{"compound": "LiCuGa2Se4", "space_group": "I-42m", "system": "+1% uniaxial strain along [100], other dimensions held", "method": "PBEsol", "strain energy [meV atom⁻¹]": 0.505, "longitudinal stress in uniaxial tension (+) or compression (−) [GPa]": 0.735}